First-principles data

According to HSE06+D3, InSbTe4 (space group C2/m, No. 12) has a formation energy of -0.1 eV/atom. According to r²SCAN, YScS2(10-14) (space group R-3m, No. 166) has a surface energy of 0.6 J/m2.